Simulation summary

GGA-PBEsol run on argutite (GeO₂), Ge-site Na, substituted fraction x = 1/16 (remark: doubtful: the moment doesn't fit the electron count, so bands are partly filled on this k-mesh) finished: net spin moment of the cell = 1.887 μB, largest spin moment on one atom = 0.245 μB
LDA run on InGa₃Se₃S (R3m), neutral antisite Ga on the Se sublattice (site 1 of 3), 32-atom simulation cell (remark: doubtful: the moment doesn't fit the electron count, so bands are partly filled on this k-mesh) finished: net spin moment of the cell = 0.557 μB, largest spin moment on one atom = 0.110 μB
r²SCAN run on Zn₂SiO₄-V (Imma), Zn-site Ag (site 2 of 3), substituted fraction x = 1/8 finished: net spin moment of the cell = 1 μB, largest spin moment on one atom = 0.465 μB
r²SCAN+rVV10 run on cadmium mercury zinc sulfide Cd₃HgZn₂S₆ (P3m1), S-site P (site 5 of 6), substituted fraction x = 1/18 (remark: doubtful) finished: net spin moment of the cell = 0.438 μB, largest spin moment on one atom = 0.074 μB
optB88-vdW run on magnesium zinc oxide Mg₄Zn₃O₇ (R3), neutral Zn vacancy, 28-atom simulation cell finished: net spin moment of the cell = 1.993 μB, largest spin moment on one atom = 0.248 μB
GGA-PBEsol run on isokite (CaMgPO₄F), neutral F vacancy, 32-atom simulation cell finished: net spin moment of the cell = 1 μB, largest spin moment on one atom = 0.055 μB
MS-PBEl run on Rb₂As₂SSe₃ (P1), As-site Pb (site 1 of 2), substituted fraction x = 1/8 finished: net spin moment of the cell = 0.999 μB, largest spin moment on one atom = 0.178 μB
r²SCAN run on In₂Si₂O₇ (C2/m), Si-site W, 25% W doping finished: net spin moment of the cell = 1.969 μB
GGA-PBEsol run on titanium vanadium oxide TiVO₄ (P1̄), O-site N (site 3 of 4), substituted fraction x = 1/24 finished: net spin moment of the cell = 5 μB, largest spin moment on one atom = 0.656 μB
LDA run on SrAs (Immm), neutral As vacancy, 32-atom cell (remark: doubtful) finished: net spin moment of the cell = 0.438 μB, largest spin moment on one atom = 0.030 μB
HSE run on CeSeH (P6₃/mmc), Se-site Te, substituted fraction x = 1/8 finished: net spin moment of the cell = 8 μB, largest spin moment on one atom = 0.916 μB
GGA-PBEsol run on BaMg2P2 (I4/mmm), Si substituting for P, 1 in 18 (remark: doubtful) finished: net spin moment of the cell = 0.248 μB, largest spin moment on one atom = 0.051 μB
LDA run on MnO (R-3m), neutral Mn vacancy, under -3.6% of biaxial strain in the (0001) plane, 28-atom cell finished: net spin moment of the cell = 3 μB, largest spin moment on one atom = 4.548 μB
GGA-PBEsol run on tiemannite (HgSe), Hg-site Co, 12.5% Co doping (remark: doubtful: the moment doesn't fit the electron count, so bands are partly filled on this k-mesh) finished: net spin moment of the cell = 2.6 μB, largest spin moment on one atom = 2.036 μB
GGA-PBEsol run on B4 MgSe, Mg-site Ga, substituted fraction x = 1/24 (remark: doubtful: the moment doesn't fit the electron count, so bands are partly filled on this k-mesh) finished: net spin moment of the cell = 0.750 μB, largest spin moment on one atom = 0.186 μB
GGA-PBEsol run on BiNbO4 (P-1), Be substituting for Bi (6-fold site), 1 in 4 (remark: doubtful) finished: net spin moment of the cell = 0.831 μB, largest spin moment on one atom = 0.146 μB
r²SCANh run on Na2ScSbSe4 (P2/m), Sn substituting for Sb, 1 in 4 (remark: doubtful) finished: net spin moment of the cell = 0.000 μB, largest spin moment on one atom = 0.000 μB
r²SCAN run on orthorhombic BeSiN₂ (Pna2₁), Be-site Co, substituted fraction x = 1/8 finished: net spin moment of the cell = 3 μB, largest spin moment on one atom = 2.342 μB
BLYP run on α-AgGaO₂ (R3̄m), Ga-site Fe, substituted fraction x = 1/13 finished: net spin moment of the cell = 5 μB, largest spin moment on one atom = 3.943 μB
MGGAC run on cesium lithium antimonide CsLi₂Sb (Pmmn), Sb-site Sn, substituted fraction x = 1/8 finished: net spin moment of the cell = 1 μB, largest spin moment on one atom = 0.298 μB
GGA-PBEsol run on Fe₂W Laves phase, W-site Hf, 25% Hf doping (remark: doubtful) finished: net spin moment of the cell = 3.062 μB, largest spin moment on one atom = 0.954 μB
r²SCAN run on Ga₄Al₄N₇P (Cm), neutral N vacancy (site 7 of 7), 32-atom simulation cell finished: net spin moment of the cell = 1 μB, largest spin moment on one atom = 0.068 μB
GGA-PBEsol run on WMo₂Se₂Te₄ (P6̄m2), Te-site As (site 2 of 2), substituted fraction x = 1/16 (remark: doubtful: the moment doesn't fit the electron count, so bands are partly filled on this k-mesh) finished: net spin moment of the cell = 0.738 μB, largest spin moment on one atom = 0.143 μB
HSE run on CuNiO2 (P63/mmc), Mn substituting for Ni, 1 in 8 finished: net spin moment of the cell = 11 μB, largest spin moment on one atom = 3.082 μB
r²SCAN run on scheelite-type YVO₄ (I4₁/a), vanadium-site Hf, substituted fraction x = 1/4 finished: net spin moment of the cell = 1 μB, largest spin moment on one atom = 0.195 μB
GGA-PBEsol run on double perovskite Sr₂AlTaO₆ (Fm3̄m), Ta-site Se, substituted fraction x = 1/4 finished: net spin moment of the cell = 1 μB, largest spin moment on one atom = 0.176 μB
r²SCAN+rVV10 run on Hf₃RhCoCuAl₃ (P6̄), neutral antisite Co on the Al sublattice, 27-atom simulation cell (remark: doubtful: the cells may be in different spin or electronic states, so their differences needn't come from the stated change) finished: net spin moment of the cell = 2.807 μB
HSE06+SOC run on vacancy-ordered double perovskite Cs₂TeI₆, I-site S, substituted fraction x = 1/24 (remark: doubtful: the moment doesn't fit the electron count, so bands are partly filled on this k-mesh) finished: net spin moment of the cell = 0.673 μB, largest spin moment on one atom = 0.204 μB, largest orbital moment on one atom, in size = 0.056 μB
GGA-PBEsol run on Ga3AlAs2Sb2 (P1), neutral H interstitial, 32-atom cell (remark: doubtful) finished: net spin moment of the cell = 0.213 μB, largest spin moment on one atom = 0.011 μB
r²SCAN+rVV10 run on In2Al6AsSb7 (P3m1), Ge substituting for In (next to 3 As and 1 Sb), 1 in 6 (remark: doubtful) finished: net spin moment of the cell = 0.249 μB, largest spin moment on one atom = 0.028 μB
r²SCAN+D3(BJ) run on Bi₂Ge₃O₉ (P6₃/m), O-site H (next to 1 Ge), substituted fraction x = 1/18 finished: net spin moment of the cell = 1 μB, largest spin moment on one atom = 0.151 μB
HSE run on intermetallic Ti₂AgAl₃ (R3̄m), Al-site Si, substituted fraction x = 1/12 (remark: doubtful) finished: net spin moment of the cell = 6.475 μB